Calculated properties

Calculations on PtSeS [P3m1] (at 300 K) with r²SCAN+rVV10 yield a frequency below which heat is carried (50%) of 76 cm-1 and a frequency below which heat is carried (90%) of 121 cm-1.
With r²SCAN+U, we obtain for MnGeTeO₆ [P312, No. 149] (at 600 K) a frequency below which heat is carried (50%) of 89 cm-1 and a frequency below which heat is carried (90%) of 268 cm-1.
With r²SCAN+U, we obtain for ZnCrRhO4 [Imma] (at 600 K) a frequency below which heat is carried (50%) of 74 cm-1 and a frequency below which heat is carried (90%) of 211 cm-1.
With r²SCAN+rVV10, we obtain for In₂Ba₄Te₂Se₅ [P4/mbm, No. 127] (at 300 K) a frequency below which heat is carried (50%) of 30 cm-1 and a frequency below which heat is carried (90%) of 74 cm-1.
With r²SCAN, we obtain for AlMnNd₃S₇ [P6₃, No. 173] (at 600 K) a frequency below which heat is carried (50%) of 36 cm-1 and a frequency below which heat is carried (90%) of 77 cm-1.
Calculations on CdAg₂P₂S₆ [C2/c, No. 15] (at 300 K) with r²SCAN+rVV10 yield a frequency below which heat is carried (50%) of 30 cm-1 and a frequency below which heat is carried (90%) of 82 cm-1.
Calculations on CuCaO₂ [Cmmm, No. 65] (at 600 K) with r²SCAN yield a frequency below which heat is carried (50%) of 115 cm-1 and a frequency below which heat is carried (90%) of 333 cm-1.
Calculations on FeBa₃SbO₇ [I4mm, No. 107] (at 300 K) with r²SCAN+U yield a frequency below which heat is carried (50%) of 59 cm-1 and a frequency below which heat is carried (90%) of 242 cm-1.
With r²SCAN+rVV10, we obtain for Cd₃Na₂Br₈ [C2/m, No. 12] (at 300 K) a frequency below which heat is carried (50%) of 22 cm-1 and a frequency below which heat is carried (90%) of 69 cm-1.
With r²SCAN, we obtain for Mo₂InBi₃O₁₂ [C2/c, No. 15] (at 600 K) a frequency below which heat is carried (50%) of 40 cm-1 and a frequency below which heat is carried (90%) of 442 cm-1.
With r²SCAN+rVV10, we obtain for Cs2Pt3S4 [Fmmm] (at 600 K) a frequency below which heat is carried (50%) of 51 cm-1 and a frequency below which heat is carried (90%) of 148 cm-1.
With r²SCAN, we obtain for HgZnS2 [Cm] (at 300 K) a frequency below which heat is carried (50%) of 38 cm-1 and a frequency below which heat is carried (90%) of 120 cm-1.
Calculations on arsenopyrite-type RhSb₂ (at 600 K) with r²SCAN yield a frequency below which heat is carried (50%) of 60 cm-1 and a frequency below which heat is carried (90%) of 139 cm-1.
Calculations on buckhornite (AuBiPb₂Te₂S₃) (at 300 K) with r²SCAN+rVV10 yield a frequency below which heat is carried (50%) of 42 cm-1 and a frequency below which heat is carried (90%) of 147 cm-1.
With r²SCAN+U, we obtain for triclinic TiNaSi₂O₆ (at 600 K) a frequency below which heat is carried (50%) of 89 cm-1 and a frequency below which heat is carried (90%) of 511 cm-1.
Calculations on InMoO4 [P21/c] (at 300 K) with r²SCAN+U yield a frequency below which heat is carried (50%) of 65 cm-1 and a frequency below which heat is carried (90%) of 192 cm-1.